The band of the Si-O stretch of OH bonded to Si (mixed with the Si-O stretch of O bonded to Hf and Si; 2 modes per cell) at the reacting site after the step O-H* + O-Hf(C5H5)(NMe2)2* → (O)2Hf(C5H5)(NMe2)* + HNMe2 (earlier: HfCp(NMe2)3 binds at O-H and loses NMe2 as HNMe2) on amorphous SiO2 with 4.1 OH per nm² (1.5 nm² cell) was studied in rev-vdW-DF2 (remark: not checked against measurements; one small patch, and a learned potential made the glass; the product may have lower forms), where its out-of-plane IR intensity per cell equals 3.1 km/mol.